First-principles data

Within hybrid DFT (HSE06), Ga vacancy near the interface of coherently strained Al0.5Ga0.5N on GaN(0001) (interface 2: N-polar GaN(000-1) against Al0.5Ga0.5N, site 4.2 Å into GaN with 4 N neighbours) (remark: one site in one model; this method missed its lab check) is found to have a vertical charge transition level above the GaN VBM (charge -1 → -2) of 2.44 eV, an ionic relaxation energy in charge state -2 after a vertical transition from charge state -1 of 0.61 eV, a vertical charge transition level above the GaN VBM (charge -2 → -1) of 1.28 eV, an ionic relaxation energy in charge state -1 after a vertical transition from charge state -2 of 0.54 eV and a configuration coordinate displacement ΔQ for the -1/-2 transition of 1.8 amu^½ Å.
Within HISS, an O vacancy near the interface of SiO2 on Si0.75Ge0.25(001) strained to Si (2.0 Å into the amorphous SiO2 from interface 1, total charge 0, reaction: Si-Si + HF → Si-F + H-Si) (remark: one path at one site in one model; may include a change elsewhere in the stack; not checked against measurements) is found to have an Ea,fwd of 1.19 eV, a back-reaction barrier, Eb,rev of 2.95 eV and a reaction energy ΔEr (EFS − EIS) of -1.76 eV.
a free-standing (201) film of 12 cation layers cut from antipolar orthorhombic (Pbca) Hf0.5Zr0.5O2 (indexed on a 10.0 × 5.2 × 5.1 Å cell, Hf and Zr in alternate planes, bare) was studied in r2SCAN+rVV10 (remark: not checked against measurements; the k-mesh can miss a band edge), where its electron affinity from the bulk CBM, averaged over both surfaces equals 1.85 eV.
Within DFT (r2SCAN), Nb at the Σ13 (31-40)[0001] symmetric tilt grain boundary in hcp Ru (Γ = 1/0.83 atoms/nm²) (remark: only its sign was checked against measurements; the host has moments that may be an artifact) is found to have a change in Griffith work of interfacial separation per solute atom (Rice-Wang, negative if embrittling), solute at the energetically preferred site on either fracture surface of 0.26 eV and a segregation-induced change in ideal work of fracture per unit area, solute at its most stable site on either fracture surface of 0.05 J/m^2.
A Se atom (in C5H14OSbSeSi; bonded to Si and Sb) of the adsorbed product of the step O-Sb(OEt)2* + Se(SiMe3)2 → O-Sb(OEt)(Se(SiMe3))* + SiMe3(OEt) (earlier: Sb(OEt)3 binds at O-H and loses OEt as EtOH) on SiO2(101) (α-cristobalite, single SiOH: 4.9 nm⁻²) (0.61 nm⁻² coverage) was studied in r2SCAN on r2SCAN+rVV10 geometries (remark: the product may have lower forms; less sure, as electrons probably drifted into a level that the hole pulls down), where its Se Bader charge (core-hole state, incl. hole charge) equals -0.53 e and its adsorbate's uptake of Bader electrons in response to core ionisation (overstates the charge transfer) equals 0.12.
O2* → 2 O* on Rh(111) with 2.5 nm⁻² of preadsorbed Me-amd (1.57 nm² cell, Me-amd: N,N'-dimethylacetamidinate) was studied in RPBE//rev-vdW-DF2 (remark: the clean surface's value is doubtful; the clean surface's cell may differ in width), where its coverage-induced shift of the transition-state energy from its clean-surface value, both relative to the gas phase equals -0.15 eV.
Si–N bond cleavage by F⁻ in the silicon nitride cluster model SiF3-N(SiH3)2 in aqueous solution (extra explicit waters: 4, etchant: 1 M, mechanism: associative) was studied in PBE0-D3(BJ)/SMD//B3LYP-D4 (remark: this method missed its lab check), where its Gibbs free energy of the fourth transition state (Si-N bond cleavage) relative to the separated reactants at 25 °C equals -25.3 kJ mol⁻¹ and its free energy of the product complex with respect to the isolated reactants at 25 °C equals -54.0 kJ mol⁻¹.
A gain peak (mostly the C-O stretch of CO bonded to W; the lower in wavenumber of 2 such) in the infrared difference spectrum (after less before, reacting groups only, field normal to the surface, 20 cm-1 line width) of the step W(CO)6 → W(CO)5* + CO* on bare Mo(110) (1.1 nm² cell) was studied in r2SCAN+rVV10 (remark: such values missed their lab check in r2SCAN+rVV10; the product may have lower forms), where its harmonic normal-mode frequency equals 2062 cm⁻¹.
A Zn atom (bonded to 4 O; 3.75 Å from the defect) at an O vacancy holding two H (charge +2; as one H on metal and a hydroxyl; the missing O was bonded to 2 In and 2 Zn; nearest metals In at 2.1 Å, In at 2.2 Å, Zn at 2.6 Å, Zn at 3.1 Å and Zn at 3.2 Å) in non-crystalline In–Ga–Zn oxide with [In]:[Ga]:[Zn] = 2:1:3 was studied in HSE06 on r2SCAN geometries (remark: such values missed their lab check; a learned potential made the glass), where its QCC C_Q for Zn-67 equals -28.3 MHz.
the transition state of the gas-phase protolysis MoHCp(CO)3 + N2H4 → MoH(NH2NH)(CO)3 + CpH (singlet PES) was studied in ωB97X-D3(BJ), where its distance between the Mo and C atoms of the bond being broken equals 2.66 Å, its Mo–C Mayer BO (bond being broken) equals 0.63, its distance between the H and N atoms of the bond being broken equals 1.38 Å, its H–N Mayer BO (bond being broken) equals 0.31, its bond-forming Mo···N distance equals 2.14 Å and its MBO(Mo···N) for the bond being formed equals 0.95.
Within ωB97M-V/SMD//B3LYP-D4, the first intermediate of NH3-assisted hydrolysis of the Ge-Si bond of the SiGe cluster model GeH(OH)2-SiH3 in aqueous solution (3 further explicit waters, etchant at 1 mol/L, associative path; at this point: adduct) is found to have a WBI(Ge–Si_leaving) of 0.93, an IAO charge on the central Ge atom of 1.00 e and an IAO partial charge of the leaving silicon atom of 0.37 e.
aqueous In(NH2)2(NH3)-NHIn(NH2)2(NH3) (before any attack on the bond shown by the dash) was studied in ωB97M-V/SMD//B3LYP-D4, where its WBI(In–N_leaving) equals 0.39, its IAO charge on the central In atom equals 1.43 e, its IAO partial charge of the leaving nitrogen atom equals -1.03 e, its energy of the highest occupied molecular orbital equals -8.702 eV and its LUMO energy level (E_LUMO, potentially a diffuse state) equals 0.218 eV.
Within r2SCAN molecular dynamics, the recoil ejection of GaCl from the surface of bare amorphous InGaZnO4 plus 6.0 HCl/nm² (kick along the outward normal to the group GaCl as a whole with ligands that it shared with its neighbours, which has 4 Ga-O and 1 Cl-Zn bonds to the surface and whose Ga lies 3.52 Å below the highest atom, 1.16 nm² cell at 0 K, one trajectory after a recoil of 14.28 eV) (remark: may be off, as the trajectory didn't conserve energy well; a learned potential made the glass) is found to have an emission angle θ with respect to the surface normal as the GaCl2(OH) comes clear of 40 deg, an in-plane translational energy of GaCl2(OH) on leaving the surface of 0.51 eV, a ro-vibrational KE of GaCl2(OH) upon detachment from the surface of 1.36 eV, a lattice kinetic energy as the departing GaCl2(OH) clears the slab of 3.50 eV and a max. displacement in the slab as the GaCl2(OH) group gets clear of 1.75 Å.
Within rev-vdW-DF2, Ni(CH2CHCH)/SiCl-covered δ-Ni2Si(100) (b < a < c, Ni-terminated, 8.6 SiCl/nm²) (slab area 1.05 × 10⁻¹⁴ cm² per cell) (remark: the layer rearranges into a higher form than its reference, and a lower one may exist; the layer has a lower arrangement that the search missed) is found to have a net atoms-in-molecules (AIM) charge of the adsorbate of -0.98 e, a work function shift upon adsorption of -0.04 eV and an upper end of the adsorbate's harmonic vibrational spectrum of 3167 cm⁻¹.
Within binary-encounter-Bethe (BEB) theory on G0W0 levels//ωB97X-D3(BJ), gaseous ReBr2 (name: rhenium dibromide) (remark: not checked against measurements) is found to have a Maxwellian electron-impact ionization rate coefficient at Te = 2 eV of 5.9e-16 m³/s, a Maxwellian electron-impact ionization rate coefficient at Te = 3 eV of 4.6e-15 m³/s, a Maxwellian electron-impact ionization rate coefficient at Te = 5 eV of 2.7e-14 m³/s and a Maxwellian electron-impact ionization rate coefficient at Te = 10 eV of 1.2e-13 m³/s.
Within PW6B95-D3(BJ)//ωB97X-D3(BJ), the insertion channel of the gas-phase SiHCl + Ga(CH3)3 reaction leading to Ga(SiHClCH3)(CH3)2 is found to have an enthalpy change of the reaction at 298 K of -215.0 kJ mol⁻¹.
Within RPBE on r2SCAN geometries, Pd_Ir in orthorhombic iridium monosilicide (space group Pnma) (remark: not checked against measurements) is found to have a dissolution energy of Pd with elemental bulk Pd and Ir as reference states of -0.07 eV.
Interstitial He at the Si core of the basal 30° Shockley partial in SiC (space group P63mc) (4H polytype, Burgers vector 1/3⟨1-100⟩, line along ⟨11-20⟩, glide plane (0001), core structure: glide set, with its core atoms paired along the line, one defect per 12.3 Å of line) was studied in HSE06 on r2SCAN geometries (remark: not checked against measurements), where its equilibrium charge state q at the dislocation core for EF = E_VBM + Eg/2 equals 0.00 e and its ground-state charge of the defect in bulk material away from the dislocation, EF at the middle of the band gap equals 0.00 e.
Cu solute at the Σ5(310)[001] STGB in bcc Ta (solute swapped for a Ta atom 1.0 Å from the plane of the boundary, one per 1.04 nm² of boundary area) was studied in DFT (r2SCAN) (remark: this method missed its lab check), where its segregation energy relative to a substitutional site in bulk Ta (negative = favorable segregation) equals -0.43 eV.
Ca-doped, O-deficient tetragonal ZrO2 (P42/nmc) with Ca on 6.25% of cation sites and compensating vacancies on 3.12% of O sites (epitaxial constraint: polar phase (001), biaxial strain +2%, orientation of lowest energy for this phase, 1 SQS, Zr30Ca2O62) was studied in r2SCAN+rVV10 (remark: the tetragonal cell is distorted, and is tetragonal only on average), where its Q_Bader(Ca), mean equals 1.60 e, its Q_Bader(Zr), mean equals 2.69 e and its Q_Bader(O), mean equals -1.35 e.
the binding of the NO3⁻ anion to [Ba(H2O)9]²⁺ yielding [Ba(NO3)(H2O)8]⁺ + H2O in water (ligand, in any protonation state: nitrate) was studied in ωB97M-V/SMD//B3LYP-D4 with 12 explicit outer waters (remark: this method missed its lab check; the method's mean absolute error on like measurements is 2.5 log units), where its log K for binding at 25 °C equals 2.5 and its standard Gibbs free energy of reaction at 25 °C equals -14.0 kJ mol⁻¹.
Within hybrid DFT (HSE06), the P_Si-V_N associate in beta-trisilicon tetranitride (space group P6_3/m) (nitrogen site having 3 silicon neighbours, mean distance 1.74 Å, excess of spin-up over spin-down worth 0 μB at charge +2 and 1 μB at charge +1) (remark: one charge is never the lowest (negative U); one vibration describes it poorly; such values missed their lab check) is found to have a Huang-Rhys parameter for charge state +2, from the relaxed geometry of charge state +1 of 38, an energy of the effective phonon mode at charge +2, 1D configuration coordinate for the +2/+1 transition of 48 meV, a Huang-Rhys parameter for charge state +1, from the relaxed geometry of charge state +2 of 26, an energy of the effective phonon mode at charge +1, 1D configuration coordinate for the +2/+1 transition of 32 meV and a PL FWHM (0 K, electron capture, initial charge +2) of 0.40 eV.
Within r2SCAN-D4//ωB97X-D3(BJ), gaseous GaMe3(thf) (name: trimethyl(tetrahydrofuran)gallium) (remark: not checked against measurements; the ion is at best metastable) is found to have a VDE (fragmented anion, loosely held together) of 0.95 eV.
Within DFT (r2SCAN), an ordered alloy formed by replacing 1 out of every 16 Ge atoms with S in germanium (space group Fd-3m) (neutral Ge15S supercell, space group F-43m, (111)[11-2] shear, all other stress components relaxed) is found to have a change in volume when sheared to 1.4% strain of 0.0 %, a change in volume when sheared to 3.5% strain of 0.1 %, a change in volume when sheared to 7% strain of -0.2 %, a change in volume when sheared to 10.5% strain of -0.5 %, a change in volume when sheared to 14% strain of -0.8 % and a change in volume when sheared to 17.5% strain of -1.2 %.
Within HISS, P_O in wurtzite zinc monoxide (spin state with total moment 1 μB for defect charge +4 and 0 μB for defect charge +3) (remark: it has rearranged away from the named sites; one charge is never the lowest (negative U); the same atoms are lower as another defect; an unsure charge correction; such values missed their lab check) is found to have a classical (Franck-Condon) emission energy for radiative electron capture at charge +4 of 0.84 eV, a vertical photoionization energy for electron emission from charge state +3 of 3.35 eV, a vertical luminescence energy for valence-band hole capture, initial defect charge +3 of 0.11 eV and a vertical photoionization energy for hole emission from charge state +4 of 2.62 eV.
Within LAK on r2SCAN geometries, an O atom (bonded to 1 In and 2 Ga at 1.84 to 2.13 Å) in non-crystalline In–Ga–Zn oxide with [In]:[Ga]:[Zn] = 3:1:1 (quenched structure 6, no defects) (remark: such values missed their lab check; a learned potential made the glass) is found to have a NQCC C_Q for ¹⁷O of 5.17 MHz.
Within ωB97X-D3(BJ), the transition state of the gas-phase abstraction MoH2(EtCp)2 + CH3 → MoH2(cyclo[C(CHCH3)CHCHCHCH])(EtCp) + CH4 (doublet reaction channel) is found to have an abs(ν_imag) of 1754 cm⁻¹, a Hirshfeld charge of the first reactant fragment of 0.02 e and a sum of atomic spin populations over the first reactant of 0.47.
WS2 (2H polytype, P63/mmc) containing 7.7×10²⁰ Si atoms per cm³ on 2.08% of its S lattice sites (ordered uncharged dopants in a bulk layered crystal, r2SCAN+rVV10-optimized lattice of the undoped material, spin-orbit effects ignored) was studied in LAK on r2SCAN+rVV10 geometries (remark: not checked against measurements; one dopant per cell can't show mixed charge states), where its number of free charge carriers in the host bands per impurity atom equals 0.00.
the gas-phase ion-pair formation e⁻ + HfCl(NMe2) → HfCl⁻ + NMe2⁺ (rearranged) + e⁻ was studied in PBE0-D3(BJ)//ωB97X-D3(BJ) (remark: not checked against measurements; the spin-orbit correction may lower a closed shell slightly too much), where its thermochemical onset at 0 K equals 9.38 eV.
antipolar o-Hf0.5Zr0.5O2 (Pbca) with 6.25% of cation sites occupied by Sr and 12.5% by Nb (cell and ions relaxed to zero stress, single Hf13Zr13Nb4Sr2O64 SQS cell) was studied in r2SCAN+rVV10, where its Q_Bader(Nb), mean equals 2.87 e, its Q_Bader(Hf), mean equals 2.73 e, its Q_Bader(Zr), mean equals 2.69 e, its Q_Bader(Sr), mean equals 1.59 e and its Q_Bader(O), mean equals -1.33 e.
Interstitial F (2.5 Å into the orthorhombic Hf0.5Zr0.5O2 from the electrode's outer plane that the polarization points towards; nearest its centre are F at 0.0 Å, Zr at 2.1 Å and Zr at 2.1 Å) in a stack of orthorhombic Hf0.5Zr0.5O2 between W(001) electrodes with 6.0 more O per nm² was studied in PBEsol on r2SCAN geometries (remark: atoms' shifts narrowly missed their lab check; one small model of the interface; the stack has a lower, rebuilt form; includes a wider rearrangement of the stack), where its defect-induced Zr 3d BE shift without final-state effects (one atom 2.1 Å from the defect center, lower signed value of the 2 site types there) equals -0.19 eV, its defect-induced Zr 3d BE shift without final-state effects (one atom 2.1 Å from the defect center, higher signed value of the 2 site types there) equals 0.09 eV, its initial-state O 1s binding energy shift due to the defect, for a single atom 2.5 Å from the defect centre equals -0.11 eV, its defect-induced initial-state O 1s binding-energy shift averaged over 2 atoms 2.6 Å from the defect center equals -0.10 eV, its initial-state O 1s binding energy shift due to the defect, for a single atom 2.7 Å from the defect centre equals -0.29 eV and its defect-induced O 1s BE shift without final-state effects (one atom 2.8 Å from the defect center, lower signed value of the 2 site types there) equals -0.42 eV.
Within transition-state theory on RPBE, Ni/Co(0001) (single adatom, B step, triangular microfacet) (remark: the same calculation in r2SCAN+rVV10 missed its lab check on barriers) is found to have a terrace diffusion hop rate per path at 25 °C of 2.2e+10 s⁻¹ and a terrace diffusion hop rate per path at 100 °C of 5.6e+10 s⁻¹.